r2SCAN+rVV10 predicts that SrCa3Se4 (space group P4/mmm) has a theoretical band gap of 2.5 eV.
r2SCAN+rVV10 predicts that Cs₂KAmCl₆ (space group Fm3̄m, no. 225) has a site moments (Am) of 5.71 μB.
DFT (r2SCAN) predicts that Ti4TaMo (space group C2/m) has an electrons per atom (filled shells, Ti 3d) of 2.9, a band centre from the Fermi level (filled shells, Ti 3d) of -1.28 eV, an electrons per atom (filled shells, Ta 5d) of 4.1, a band centre from the Fermi level (filled shells, Ta 5d) of -1.63 eV, an electrons per atom (filled shells, Mo 4d) of 5.6 and a band centre from the Fermi level (filled shells, Mo 4d) of -1.70 eV.
DFT (r2SCAN) gives Ba₄CoI₂O₁₂ (space group R3̄m, no. 166) a hole mass (in the ab plane) of 7.1 m_e.
DFT (r2SCAN) gives Ra₂Ca(BO₃)₂ (space group C2/m, no. 12) a mean Bader charge (Ra) of 1.64 e, a mean Bader charge (Ca) of 1.61 e, a mean Bader charge (B) of 2.39 e and a mean Bader charge (O) of -1.61 e.
DFT (r2SCAN) predicts that Pd9AgSb2 (space group P4/mmm) has a plasma frequency of 2.85 eV, a rms Fermi velocity of 3.12 ×10⁵ m/s, a resistivity times mean free path of 22.1 ×10⁻¹⁶ Ω m², a lowest plasma frequency of 2.58 eV, a highest plasma frequency of 2.97 eV and a resistivity times mean free path along best axis of 21.5 ×10⁻¹⁶ Ω m².
DFT (r2SCAN) gives Li8Sb2S (space group Immm) a mean Bader basin volume (Li) of 4.0 Å³, a mean Bader basin volume (Sb) of 59.9 Å³ and a mean Bader basin volume (S) of 43.1 Å³.
r2SCAN+rVV10 predicts that Ba3Te2F2 (space group C2/m) has an electrons per atom (filled shells, Ba 5p) of 6.0, a band centre from the valence band top (filled shells, Ba 5p) of -12.76 eV, an electrons per atom (filled shells, Te 5s) of 1.9, a band centre from the valence band top (filled shells, Te 5s) of -9.43 eV, an electrons per atom (filled shells, Te 5p) of 5.3 and a band centre from the valence band top (filled shells, Te 5p) of -1.11 eV.
r2SCAN+U gives KNa₂FeO₃ (space group Pnma, no. 62) an electrons per atom (filled shells, K 3p) of 6.0, a band centre from the valence band top (filled shells, K 3p) of -12.93 eV, an electrons per atom (filled shells, Fe 3d) of 5.8, a band centre from the valence band top (filled shells, Fe 3d) of -4.61 eV, an electrons per atom (filled shells, O 2p) of 5.3 and a band centre from the valence band top (filled shells, O 2p) of -1.70 eV.
r2SCAN+rVV10 gives Rb₂Yb₂BiP (space group P4mm, no. 99) an electron mass (in the ab plane) of 0.86 m_e and an electron mass (along c) of 0.54 m_e.
DFT (r2SCAN) predicts that Hf₂Zr₂Al₃ (space group P6/mmm, no. 191) has an elastic constant (C11) of 243 GPa, an elastic constant (C12) of 43.9 GPa, an elastic constant (C13) of 61.9 GPa, an elastic constant (C33) of 223 GPa and an elastic constant (C44) of 83.1 GPa.
DFT (r2SCAN) predicts that HfPdCuSi₂ (space group I4̄m2, no. 119) has a theoretical band gap of 0.0 eV.
hybrid DFT (HSE06) gives RbPa(BO3)2 (space group C2/c) a theoretical least direct gap of 5.18 eV, a theoretical band gap with spin-orbit coupling of 4.97 eV and a theoretical least direct gap with spin-orbit coupling of 4.97 eV.
DFT (r2SCAN) predicts that Mn3Pd3Pt2 (space group Cmmm) has a nearest neighbours (Mn–Pd) of 2.66 Å and a nearest neighbours (Mn–Pt) of 2.74 Å.
DFT (r2SCAN) gives Zr₅Sb₃ (space group Pnma, no. 62) a shear modulus of 46.3 GPa, a Young's modulus of 122 GPa, a Poisson ratio of 0.32, a density of 7.48 g/cm³, a hydrostatic bulk modulus of 114 GPa and a universal anisotropy index of 0.25.
hybrid DFT (HSE06) predicts that Ag₂ZnFeO₄ (space group P2/m, no. 10) has a sizes of the largest moments within atomic spheres (Fe) of 3.67 μB.
DFT (r2SCAN) predicts that VNi2Pd6 (space group C2/m) has a mean Bader basin volume (V) of 9.7 Å³, a mean Bader basin volume (Ni) of 11.5 Å³ and a mean Bader basin volume (Pd) of 15.3 Å³.
r2SCAN+U gives EuCo2(AsO4)2 (space group R-3) a log moment slope with log volume of 0.08 and a hydrostatic bulk modulus of 64.7 GPa.
r2SCAN+rVV10 predicts that RbTlNpTe₃ (space group P2₁/m, no. 11) has a formation energy of -1.0 eV per atom.
DFT (r2SCAN) gives Ta₂Cr₄C₃As₃ (space group C2/c, no. 15) a theoretical band gap of 0.0 eV.
r2SCAN+rVV10 predicts that Tl2MnSiSe4 (space group I-42m) has an electron effective mass of 0.34 electron masses.
hybrid DFT (HSE06) gives CeOF (space group P4/nmm) a theoretical band gap of 3.9 eV.
DFT (r2SCAN) predicts that W₂CrFe₃ (space group R3̄m, no. 166) has a largest spin moment within a sphere of 2.24 μB.
r2SCAN+rVV10 predicts that CsLiZrCl₆ (space group P3̄1c, no. 163) has an electron density of states mass of 12 m_e, an effective density of conduction states at 300 K of 1.1e+21 per cm³, a distance to the next conduction band of 0.00 eV, a hole mass of 11 m_e, a hole density of states mass of 13 m_e and an effective density of valence states at 300 K of 1.2e+21 per cm³.